{"compound": "Ti₈Al₄CO₃", "space_group": "P3̄m1", "method": "DFT-r2SCAN", "E_form [eV/atom]": -1.38}
{"compound": "V₂Ga₂Al₇", "space_group": "C2/m", "method": "DFT-r2SCAN", "E_form [eV/atom]": -0.16}
{"compound": "TlCu₂O₂", "space_group": "Imma", "method": "DFT-r2SCAN", "E_form [eV/atom]": -0.67}
{"compound": "Mo₃MnB₄", "space_group": "Pmm2", "method": "DFT-r2SCAN", "E_form [eV/atom]": -0.50}